DFT results

r²SCAN+rVV10 run on a single Sn adatom on bare β-Si3N4(0001) (remark: the surface is metastable, as it has a lower form) finished: d_min(adatom–N) at the saddle point of the lowest-energy hopping path = 2.25 angstrom, transition-state height above the clean surface's topmost atom, for the lowest-barrier hop = 0.87 angstrom, atoms-in-molecules (AIM) charge at the saddle point of the minimum-barrier hop = 1.15 e, Hirshfeld spin moment (absolute value) of the diffusing adatom at the top of the lowest hopping barrier = 0.01 μ_B
r²SCAN+rVV10 run on single Cu adatom on monolayer h-BN under 3% of biaxial tension finished: nearest-neighbor N distance at the lowest-energy site = 2.07 angstrom, vertical distance above the outermost atom of the clean surface, at the minimum-energy site = 2.09 angstrom, q_Bader at the most stable adsorption site = 0.01 e, abs(μ_spin) on the adatom (Hirshfeld, lowest site) = 0.82 μ_B